{"compound": "Ba1 Cd1 Cu1", "space_group": "P-6m2, No. 187", "method": "PET-OMat-S (machine-learned potential)", "formation energy [eV/atom]": -0.15}